r2SCAN+rVV10 run on a single Ta adatom on Mo(110) under 1.5% of biaxial tension (remark: not checked against measurements) finished: adatom migration barrier for hopping in the most favourable direction = 0.558 eV
RPBE run on adsorbed Ni monomer on Rh(111) stretched biaxially by 1.5% (remark: not checked against measurements) finished: adatom migration barrier for hopping in the most favourable direction = 0.153 eV
r2SCAN+rVV10 run on single hafnium atom on the (0001) face of rhenium (remark: this method missed its lab check on barriers) finished: adatom migration barrier for hopping in the most favourable direction = 0.288 eV
r2SCAN+rVV10 run on single In atom adsorbed on clean ZrN(100) (remark: this method missed its lab check on barriers; the program warned about an electronic state) finished: adatom migration barrier for hopping in the most favourable direction = 0.662 eV
RPBE run on isolated W adatom on Ta(110) with 25% Sb in the top layer (remark: not checked against measurements; a lower route may have been missed; the adatom is metastable, as it's lower once it enters or rearranges the surface; it may sink or react before it hops; the adatom is partly embedded, or the surface buckles under it; the added element's arrangement is assumed) finished: adatom migration barrier for hopping in the most favourable direction = 1.289 eV
PBEsol run on single sodium atom on the (111) face of platinum (remark: the same calculation in r2SCAN+rVV10 missed its lab check on barriers) finished: adatom migration barrier for hopping in the most favourable direction = 0.026 eV
rev-vdW-DF2 run on single Pb atom adsorbed on clean RuAl(110) (remark: the same calculation in r2SCAN+rVV10 missed its lab check on barriers) finished: adatom migration barrier for hopping in the most favourable direction = 0.510 eV, activation energy for surface diffusion by hopping, second-lowest-barrier direction = 0.521 eV
PBEsol run on single zirconium atom on the (111) face of iridium (remark: the same calculation in r2SCAN+rVV10 missed its lab check on barriers) finished: adatom migration barrier for hopping in the most favourable direction = 0.405 eV
r2SCAN+rVV10 run on single gallium atom on the (111) face of palladium (remark: this method missed its lab check on barriers; the slab's magnetism may be an artefact) finished: adatom migration barrier for hopping in the most favourable direction = 0.177 eV
r2SCAN+rVV10 run on single Al atom adsorbed on Ag(111) at a biaxial strain of −1.5% (remark: not checked against measurements) finished: adatom migration barrier for hopping in the most favourable direction = 0.062 eV
HSE06//r2SCAN+rVV10 run on single H adatom on monolayer MoTe2 (remark: the same calculation in r2SCAN+rVV10 missed its lab check on barriers; the program warned about an electronic state) finished: adatom migration barrier for hopping in the most favourable direction = 0.951 eV
RPBE run on a single W adatom on Cu(111) with Ta in a quarter of its top layer (remark: not checked against measurements; a lower route may have been missed; the adatom is metastable, as it's lower once it enters or rearranges the surface; it may sink or react before it hops; the adatom is partly embedded, or the surface buckles under it; the added element's arrangement is assumed) finished: adatom migration barrier for hopping in the most favourable direction = 0.490 eV, barrier for replacement of a surface-layer atom by the adatom (exchange process) = 0.875 eV
r2SCAN+rVV10 run on isolated Pt adatom on monolayer WS2 under 3% biaxial tensile strain (remark: this method missed its lab check on barriers) finished: adatom migration barrier for hopping in the most favourable direction = 0.714 eV
PBEsol run on one Mn adatom on adsorbate-free wurtzite ZnO(10-10) (remark: the same calculation in r2SCAN+rVV10 missed its lab check on barriers; the adatom is metastable, as it's lower once it enters or rearranges the surface) finished: adatom migration barrier for hopping in the most favourable direction = 0.316 eV, activation energy for surface diffusion by hopping, second-lowest-barrier direction = 1.529 eV
r2SCAN+rVV10 run on single Ni atom adsorbed on Al(111) at a biaxial strain of −3% (remark: not checked against measurements) finished: adatom migration barrier for hopping in the most favourable direction = 0.040 eV, barrier for replacement of a surface-layer atom by the adatom (exchange process) = 0.479 eV
r2SCAN+rVV10 run on isolated Co adatom on Ru(0001) with 25% Pt in the top layer (remark: not checked against measurements; the added element's arrangement is assumed) finished: adatom migration barrier for hopping in the most favourable direction = 0.301 eV
rev-vdW-DF2 run on a single Mg adatom on Ge(100)-(2×1), with one H on each dimer atom (remark: the same calculation in r2SCAN+rVV10 missed its lab check on barriers) finished: adatom migration barrier for hopping in the most favourable direction = 0.131 eV, activation energy for surface diffusion by hopping, second-lowest-barrier direction = 0.190 eV
RPBE run on single lead atom on the (0001) face of hafnium (remark: the same calculation in r2SCAN+rVV10 missed its lab check on barriers; the slab's magnetism may be an artefact) finished: adatom migration barrier for hopping in the most favourable direction = 0.123 eV
RPBE run on isolated zirconium adatom on TiN(111) with NH groups filling all nitrogen sites of the next growth layer (remark: the same calculation in r2SCAN+rVV10 missed its lab check on barriers; the adatom is metastable, as it's lower once it enters or rearranges the surface; it has partly or wholly broken a bond of the surface; an idealized termination) finished: adatom migration barrier for hopping in the most favourable direction = 1.280 eV
rev-vdW-DF2 run on adsorbed Sn monomer on ML 1T-HfS2 (remark: the same calculation in r2SCAN+rVV10 missed its lab check on barriers) finished: adatom migration barrier for hopping in the most favourable direction = 0.397 eV
rev-vdW-DF2 run on single Mg adatom on H-terminated Si(111) (one H per surface Si atom) (remark: the same calculation in r2SCAN+rVV10 missed its lab check on barriers) finished: adatom migration barrier for hopping in the most favourable direction = 0.007 eV
r2SCAN+rVV10 run on single Al atom adsorbed on the pristine β-Si3N4(0001) surface (remark: this method missed its lab check on barriers; the search for paths was incomplete; a saddle lies slightly off the traced path; it lies within the top layers, so is no ordinary adatom; the program warned about an electronic state; the surface is metastable, as it has a lower form) finished: adatom migration barrier for hopping in the most favourable direction = 1.623 eV
rev-vdW-DF2 run on isolated Y adatom on fully H-terminated diamond(111), one H per top C atom (remark: the same calculation in r2SCAN+rVV10 missed its lab check on barriers) finished: adatom migration barrier for hopping in the most favourable direction = 0.001 eV
r2SCAN+rVV10 run on adsorbed Cl monomer on ML 1T-PtSe2 (remark: this method missed its lab check on barriers; may depend on the cell and k-mesh) finished: adatom migration barrier for hopping in the most favourable direction = 0.287 eV
PBEsol run on a single Zn adatom on bare InAs(110) (remark: the same calculation in r2SCAN+rVV10 missed its lab check on barriers) finished: adatom migration barrier for hopping in the most favourable direction = 0.407 eV, activation energy for surface diffusion by hopping, second-lowest-barrier direction = 0.680 eV
PBEsol run on single vanadium atom on the (100) face of tungsten (remark: the same calculation in r2SCAN+rVV10 missed its lab check on barriers) finished: adatom migration barrier for hopping in the most favourable direction = 1.342 eV, activation energy for surface diffusion by hopping, second-lowest-barrier direction = 2.001 eV, barrier for replacement of a surface-layer atom by the adatom (exchange process) = 2.035 eV
PBEsol run on single tantalum atom on the (0001) face of zinc (remark: the same calculation in r2SCAN+rVV10 missed its lab check on barriers) finished: adatom migration barrier for hopping in the most favourable direction = 1.094 eV
r2SCAN+rVV10 run on single aluminum atom on the (100) face of nickel (remark: this method missed its lab check on barriers) finished: adatom migration barrier for hopping in the most favourable direction = 0.680 eV, barrier for replacement of a surface-layer atom by the adatom (exchange process) = 1.146 eV